First-principles data

Crystal	Space group	System	Theory	Remark	Result
gas-phase dissociative electron attachment e⁻ + PH(NMe2) → PH + NMe2⁻	-	-	CCSD(T)//ωB97X-D3(BJ)	not checked against measurements	minimum energy thermochemically required for the reaction at 0 K 2.39 eV
aluminum	No. 225	W on Al's site at the 1/2⟨110⟩ edge dislocation, 1/2⟨110⟩(111) slip system, dislocation line along ⟨112⟩, one defect every 9.8 Å along the dislocation	RPBE on PBEsol geometries	the same calculation in r2SCAN missed its lab check; only the best place tried, as it's hardly bound or is repelled	dislocation binding energy Eb (Eb > 0 means attraction) -0.04 eV
the reaction HI* + O* → OH* + I* on Ni/Si-terminated NiSi(010) (axes b < a < c)	-	-	harmonic transition-state theory on optB88-vdW//rev-vdW-DF2	the same calculation in rev-vdW-DF2 missed its lab check on barriers; a lower minimum lies just before the saddle	lg(kf/s⁻¹) at 200 °C, site-normalised, unit coverages 11.3; lg(kf/s⁻¹) at 300 °C, site-normalised, unit coverages 11.5; lg(kf/s⁻¹) at 400 °C, site-normalised, unit coverages 11.6
Yb-doped tetragonal (P42/nmc) ZrO2 with Yb on 12.5% of cation sites and compensating vacancies on 3.12% of O sites	-	fully relaxed, single Zr28Yb4O62 SQS	r2SCAN+rVV10	-	cell volume normalised by the number of cation sites 33.67 Å^3
AuF2⁻ + F dissociation channel of electron attachment to an isolated AuF3 molecule	-	-	ωB97M-V//ωB97X-D3(BJ)	not checked against measurements	minimum energy thermochemically required for the reaction at 0 K -2.49 eV
titanium aluminide	No. 123	L10 structure, in tension along [001], other stresses relaxed	PBEsol	not checked against measurements; in r2SCAN an instability sets in before the peak	engineering strain corresponding to the ideal tensile strength 37.5 %
Y–O bond cleavage by HF in the yttrium silicate cluster model Y(OH)2(H2O)-OSi(OH)3 in aqueous solution	-	3 additional explicit water molecules, 1 M etchant, pathway in which the metal first binds the incoming group	ωB97M-V/SMD//B3LYP-D4	this method missed its lab check; includes the metal's uptake of water; the metal may hold too few waters; forms with a further bridge, which can be much lower, were left out	electronic energy ΔE of the product complex referenced to the free reactants -145.0 kJ/mol
protonolysis reaction SiHCl3(g) + CH3OH(g) → SiHCl2OCH3(g) + HCl(g)	-	-	transition-state theory with Eckart tunneling on ωB97M-V//ωB97X-D3(BJ)	this method missed its lab check on rates	log10 of the high-pressure-limit rate constant (cm³ molecule⁻¹ s⁻¹) at 100 °C -21.4; log10 of the high-pressure-limit rate constant (cm³ molecule⁻¹ s⁻¹) at 200 °C -19.9; log10 of the high-pressure-limit rate constant (cm³ molecule⁻¹ s⁻¹) at 300 °C -18.9; log10 of the high-pressure-limit rate constant (cm³ molecule⁻¹ s⁻¹) at 400 °C -18.2
the gas-phase oxidative addition RhCl(CO)2 + CH4 → RhH(CH3)Cl(CO)2	-	-	ωB97X-D3(BJ)	-	charge on the rhodium centre in the product by Hirshfeld partitioning 0.35 e
dissociation of Ni(CO)3(N2)⁺ into Ni(CO)2(N2) and CO⁺ in the gas phase	-	-	ωB97M-V//ωB97X-D3(BJ)	not checked against measurements; far from the other functionals; the double hybrid and the other functionals disagree	ΔE of dissociation at 0 K 7.78 eV
InBr2(C2H4) + Br⁻ channel of DEA to gaseous InBr3(C2H4)	-	-	ωB97M-V//ωB97X-D3(BJ)	not checked against measurements	minimum energy thermochemically required for the reaction at 0 K 0.05 eV
0.7 HF/nm² adsorbed on fluorinated α-Al2O3(0001) with an initial bridging-F coverage of 15.3 nm⁻²	-	1.37 nm² slab cell	HSE06//r2SCAN+rVV10	-	ΔE_vac vs. the unmodified surface (referenced to the potential deep in the slab) 0.45 eV
the Σ9 (110) twist grain boundary in bcc Nb	-	-	r²SCAN	-	nearest-neighbor Nb-Nb distance (shortest) 2.77 Å
(0001) surface of β-Si3N4 with OH and NH coverages of 6.0 and 6.0 nm⁻²	-	ordered monolayer of the silanetriol C8H20O3Si (O-H* + R-Si(OH)3 → O-Si(OH)2R* + H2O, R = octyl), 2 molecules/nm², 1 per cell	rev-vdW-DF2	not checked against measurements; the silanes aren't cross-linked	energy change per molecule on reaction of the gas with the uncoated surface (negative if energy is released) -1.19 eV; monolayer formation energy per unit area from the uncoated surface and the gas (negative if favourable) -2.4 eV/nm²
wurtzite GaN	P63mc	interstitial F, charge -1, C3v symmetry, local vibrational mode: the highest of 4 found about its light atoms, mostly of atoms other than the defect's F	r²SCAN	further local modes may be missing	modal KE fraction (N neighbour, 2.30 Å from defect F) 0.37; mode kinetic energy fraction on N at 2.31 Å from the defect F atom (higher value of 2 such neighbors) 0.27; kinetic energy distribution (KED) fraction for the more weakly contributing of 2 N atoms located 2.31 Å from the defect F 0.24; fraction of the mode's kinetic energy localized on the defect's F atom 0.04
Ta adatom on free-standing 1H-MoTe2 monolayer with a Mo monovacancy	-	landing site, 62 atoms in the sheet supercell	HSE06+rVV10 on r2SCAN+rVV10 geometries	-	HOMO level, with the atom-side vacuum level as zero -5.01 eV; E_LUMO − E_vac (atom side) -4.21 eV
gas-phase reaction BH2 → BH + H	-	-	ωB97M-V//PBE0-D3(BJ)	not checked against measurements	ΔH_diss(298 K) of the bond 340.8 kJ/mol; G(products) − G(reactants) at 298 K and 1 bar 313 kJ/mol; G(products) − G(reactants) at 500 K and 1 bar 294 kJ/mol; G(products) − G(reactants) at 700 K and 1 bar 274 kJ/mol
a-SiO2 with 4.1 Si-CH3 groups/nm²	-	etch step (*O)3Si(CH3) + HF(g) + NH3(g) → (*O)2SiF(CH3) + *OH + NH3(g) (HF breaking the Si-O back bond, with NH3 as the proton's relay), initial d(Si-O) = 1.61, 1.64, 1.66 Å and d(Si-C) = 1.84 Å at the reacting Si, 1.66 Å bond broken, cell area 1.45 nm²	r2SCAN+rVV10	may include the release of crowding strain; one patch of a glass that a learned potential made; one site of one small amorphous model	highest occupied energy level of the slab relative to vacuum after the reaction step and removal of any gaseous product -7.09 eV; lowest unoccupied energy level of the slab relative to vacuum after the reaction step and removal of any gaseous product -1.24 eV; change in supercell dipole along the outward surface normal, from the pre-reaction surface to the post-reaction surface free of gaseous products -0.10 e Å
amorphous In-Zn oxide (In:Zn = 1:1)	-	O atom (bonded to 2 In and 1 Zn at 1.93 to 2.10 Å), defect-free, quenched sample 4	HSE06 on r2SCAN geometries	such values missed their lab check; a learned potential made the glass	C_Q(¹⁷O) 5.19 MHz
interstitial oxygen in amorphous indium gallium oxide (In:Ga = 2:1)	-	where, in charge state 0, a peroxide bond joins an O lying 2.26 and 2.35 Å from two In atoms to an O lying 1.93 Å from Ga and 2.21 and 2.40 Å from two In atoms	r²SCAN	a learned potential made the glass; not checked against measurements, and a related check on crystals missed; a single hole may be bound too weakly; one site in one model	charge-state transition level (0/−) under the CBM 1.01 eV; charge-state transition level (0/−) referenced to the VBM 0.54 eV
the aqueous equilibrium [VOCl(H2O)4]⁺ + Cl⁻ ⇌ [VOCl2(H2O)3] + H2O	-	-	ωB97M-V/SMD//B3LYP-D4 with no outer waters	this method missed its lab check; the method's mean absolute error on like measurements is 8.1 log units	log₁₀ K_bind (25 °C) 7.7; standard free energy of reaction (ΔG°_r, 25 °C) -44.0 kJ/mol
the 180° domain wall on (010) in polar orthorhombic (Pca21) HfO2	-	with the tetragonal pattern reversed and the polar layers shifted by half a cell, at +2% biaxial strain across the polar axis	r2SCAN+rVV10	not checked against measurements	wall energy 329.4 mJ/m²; polarization discontinuity across the wall, O retained in its cation tetrahedron 93.4 μC/cm²; excess thickness due to the domain wall 4 pm
alpha-niobium dioxide	-	arsenic at an interstitial site (As_i)	HSE06	this charge state isn't settled	r_min(As–O), charge state q = +1 1.88 Å; r_min(As–O), charge state q = -1 1.97 Å; r_min(As–Nb), charge state q = -3 2.45 Å
the aqueous oxidation of the Si-Ge bond of Si(OSiH3)(GeH3)2-GeH3 (a cluster model of SiGe under its native oxide) by H2O2	-	3 further explicit waters, etchant at 1 mol/L, multistep oxidation	ωB97M-V/C-PCM//B3LYP-D4	this method missed its lab check	relative Gibbs energy of the pre-reactive complex (25 °C, separated reactants as zero) 38.8 kJ/mol; Gibbs free energy of the intermediate (adduct) relative to the separated reactants at 25 °C 93.2 kJ/mol; Gibbs energy of the second transition state relative to the separated reactants (Ge-O forms, Si-Ge breaks, O-O breaks and 2 H transfers, 25 °C) 108.2 kJ/mol; product-complex free energy at 25 °C, referenced to the free reactants -410.8 kJ/mol
RuAl (110) surface, bare before adsorption, with 8.0 × 10¹⁴ I atoms/cm² adsorbed	-	1.00 nm² slab cell	r2SCAN+rVV10	r2SCAN+rVV10's magnetism here may be an artefact	pre-modification mean Bader charge of surface Ru that becomes bonded to 2 added I -1.83 e; mean QTAIM (Bader) atomic charge of surface Ru in the modified surface, 2 added I attached -1.44 e; pre-modification average Ru–Al back-bond distance (bonds that remain unbroken) at surface Ru sites that bind 2 added I 2.577 Å; average length of the unbroken Ru–Al back bonds after surface modification, for surface Ru atoms with 2 added I attached 2.624 Å
a-GaZnO (Ga:Zn = 2:1)	-	Zn atom (bonded to 5 O; 2.91 Å from the defect) at an O vacancy holding two H (charge +2; as one H on metal and a hydroxyl; the missing O was bonded to 3 Ga; nearest metals Ga at 1.6 Å, Ga at 2.0 Å, Ga at 2.3 Å, Zn at 3.1 Å and Ga at 3.2 Å)	r²SCAN	not checked against measurements; a learned potential made the glass; without the cell's charged background, about 0.2 eV higher per unit of positive charge; with the core hole its sign may differ	Zn 1s BE shift (initial state only) vs. mean Zn BE of the defect-free film -0.12 eV; Zn 1s binding energy shift in the initial-state approximation, relative to the same atom without the defect 0.04 eV
CH3CCH on Al/Rh-terminated RhAl(110)	-	-	detailed balance with unit sticking on RPBE//rev-vdW-DF2	the same calculation in rev-vdW-DF2 missed its lab check on binding energies	log10(k_des/s⁻¹) at 200 °C 2.6; log10(k_des/s⁻¹) at 300 °C 5.2; log10(k_des/s⁻¹) at 400 °C 6.9
5-layer stack of BN in Ab Ba Ac Ca Ac stacking	-	stacking written from the bottom layer up, anion sites capitalized	optB86b-vdW	not checked against measurements	valence band maximum with respect to the top-surface vacuum level -5.861 eV; EC − E_vac,top -1.755 eV
hydrolytic cleavage of the gallium–oxygen bond of the Ga2O3 model compound Ga(OH)F(H2O)-OGa(OH)2(H2O) by H2O in an aqueous medium	-	neat H₂O, hydrolytic route, 3 added explicit H₂O	r2SCAN-D4/SMD//B3LYP-D4	this method missed its lab check; the metal has fewer neighbors than in many solids, so may react far more easily than its film; the metal may hold too few waters; ωB97M-V's barriers on metals are below measured ones; forms with a further bridge, which can be much lower, were left out	ΔG‡(25 °C, largest rise from reactants or any earlier minimum) 26.9 kJ/mol; log10 of the per-bond transition state theory rate in s⁻¹ at 25 °C in pure H2O 8.1
added K atom in a-SiCN:H (H content 21 at.%)	-	in charge state +1, mean value across supercells	r2SCAN+rVV10 on r2SCAN geometries	not checked against measurements; the glass is a bond-switching model; the guest binds to a flaw of the glass in some cells; a lower path may be missing	energy barrier to migrate 10 Å from the most stable site 2.74 eV
surface reaction HCl(ads) → Cl(ads) + H(ads) on tetragonal MoSi2(112) (Si-terminated, O precoverage 14.5 nm⁻²)	-	slab cell with a surface area of 1.24 nm²	RPBE//rev-vdW-DF2	the surface itself rearranges; the layer rearranges into a higher form than its reference, and a lower one may exist; the layer has a lower arrangement that the search missed; may include a further rebuilding of the surface	reverse Ea relative to isolated adsorbed products 2.08 eV
the gas-phase protolysis MoO2I2 + N2H4 → MoO2(NH2NH)I + HI	-	-	transition-state theory with Eckart tunneling on PW6B95-D3(BJ)//ωB97X-D3(BJ)	the same calculation in ωB97M-V missed its lab check on rates	log10 of the high-pressure-limit rate constant (cm³ molecule⁻¹ s⁻¹) at 100 °C -16.5; log10 of the high-pressure-limit rate constant (cm³ molecule⁻¹ s⁻¹) at 200 °C -16.3; log10 of the high-pressure-limit rate constant (cm³ molecule⁻¹ s⁻¹) at 300 °C -16.1; log10 of the high-pressure-limit rate constant (cm³ molecule⁻¹ s⁻¹) at 400 °C -15.9